Computed values

We ran r2SCAN+rVV10 on PdLa2Se3 (Pnma, No. 62) and found that its mean atomic volume is 24.8 Å^3/atom.